{"formula": "IrGaAl", "sg": "Pnma", "xc": "r2SCAN", "formation energy [eV atom⁻¹]": -0.7}
{"formula": "Y2Mn4Al3C3", "sg": "C2/c", "xc": "r2SCAN", "formation energy [eV atom⁻¹]": -0.4}
{"formula": "α-cobalt pyrophosphate", "sg": "P21/c", "xc": "r²SCAN+U", "formation energy [eV atom⁻¹]": -2.1}
{"formula": "Ba2CuWO6", "sg": "I4/mmm", "xc": "r2SCAN", "formation energy [eV atom⁻¹]": -2.5}
{"formula": "C11H13Cl2N3OPt", "sg": "P-1", "xc": "r²SCAN+rVV10", "formation energy [eV atom⁻¹]": -0.2}
{"formula": "SrPdBi", "sg": "P63/mmc", "xc": "r²SCAN+rVV10", "formation energy [eV atom⁻¹]": -0.8}
{"formula": "Sr9As4S15", "sg": "R3m", "xc": "r²SCAN+rVV10", "formation energy [eV atom⁻¹]": -1.7}
{"formula": "BaTbMn2O6", "sg": "P21/c", "xc": "r²SCAN+U", "formation energy [eV atom⁻¹]": -2.7}
{"formula": "Nb6CoGa", "sg": "Pm-3", "xc": "r2SCAN", "formation energy [eV atom⁻¹]": -0.1}
{"formula": "RbInThCl6", "sg": "P-31c", "xc": "r²SCAN+rVV10", "formation energy [eV atom⁻¹]": -2.1}
{"formula": "YScNi2B2C2", "sg": "P4mm", "xc": "r2SCAN", "formation energy [eV atom⁻¹]": -0.6}
{"formula": "C6H4N6O8Pb3", "sg": "C2/c", "xc": "r²SCAN+rVV10", "formation energy [eV atom⁻¹]": -0.8}
{"formula": "Hf2Ga2Al3", "sg": "C2/m", "xc": "r2SCAN", "formation energy [eV atom⁻¹]": -0.4}
{"formula": "AgTeSe2", "sg": "I4/mmm", "xc": "r2SCAN", "formation energy [eV atom⁻¹]": 0.0}
{"formula": "Fr3MoF6", "sg": "Fm-3m", "xc": "r²SCAN+U", "formation energy [eV atom⁻¹]": -2.9}
{"formula": "InSnSbSe", "sg": "R3m", "xc": "r²SCAN+rVV10", "formation energy [eV atom⁻¹]": -0.2}
{"formula": "discandium carbide", "sg": "P-31m", "xc": "r2SCAN", "formation energy [eV atom⁻¹]": -0.5}
{"formula": "Cs2Tl4O7", "sg": "P-31m", "xc": "r2SCAN", "formation energy [eV atom⁻¹]": -1.0}
{"formula": "YPd4Zn2Al", "sg": "R-3m", "xc": "r2SCAN", "formation energy [eV atom⁻¹]": -0.7}
{"formula": "Ca4AgBi", "sg": "C2/c", "xc": "r2SCAN", "formation energy [eV atom⁻¹]": -0.5}
{"formula": "ScMg2Au3", "sg": "P4/mmm", "xc": "r2SCAN", "formation energy [eV atom⁻¹]": -0.7}
{"formula": "K2HgGeBr6", "sg": "R3", "xc": "r²SCAN+rVV10", "formation energy [eV atom⁻¹]": -1.1}
{"formula": "Sr4Fe3IrO12", "sg": "P4/m", "xc": "r²SCAN+U", "formation energy [eV atom⁻¹]": -2.2}
{"formula": "huntite-type yttrium iron borate", "sg": "R32", "xc": "r²SCAN+U", "formation energy [eV atom⁻¹]": -2.5}
{"formula": "Cs3K2TcO6", "sg": "C2/m", "xc": "r2SCAN", "formation energy [eV atom⁻¹]": -1.6}
{"formula": "Sc5HfAl2", "sg": "Pbam", "xc": "r2SCAN", "formation energy [eV atom⁻¹]": -0.2}
{"formula": "Pd8GaTe2", "sg": "C2/m", "xc": "r2SCAN", "formation energy [eV atom⁻¹]": -0.4}
{"formula": "Ni8In2As", "sg": "P4/mmm", "xc": "r2SCAN", "formation energy [eV atom⁻¹]": -0.1}
{"formula": "cadmium polonide", "sg": "F-43m", "xc": "r²SCAN+rVV10", "formation energy [eV atom⁻¹]": -0.3}
{"formula": "Rb8Bi2Se", "sg": "Immm", "xc": "r²SCAN+rVV10", "formation energy [eV atom⁻¹]": -0.7}
{"formula": "β-Zn2(SeO3)Cl2", "xc": "r²SCAN+rVV10", "formation energy [eV atom⁻¹]": -1.3}
{"formula": "Ca4InN", "sg": "Cmcm", "xc": "r²SCAN+rVV10", "formation energy [eV atom⁻¹]": -0.7}